Formula; Space group; Functional; Reflectance at a wavelength of 450 nm [%]; Reflectance at a wavelength of 550 nm [%]; Reflectance at a wavelength of 633 nm [%]; Reflectance at a wavelength of 650 nm [%]
LaSn; No. 65; r²SCAN; 55; 56; 58; 58
Hf₂Pd₉Ag; No. 123; r²SCAN; 64; 61; 54; 53
Y₆SnSe₂S₃; No. 12; r²SCAN; 32; 34; 39; 40
YNi4Sn6; I-42m; r²SCAN; 53; 56; 55; 54
CaSc₂Pt₂; No. 139; r²SCAN; 33; 46; 54; 53
YZr₂Cu₆; No. 191; r²SCAN; 47; 60; 73; 73
Ca₂Ir₃Al₉; No. 63; r²SCAN; 45; 33; 37; 41
MgNi₂Zn₃; No. 191; r²SCAN; 50; 52; 50; 51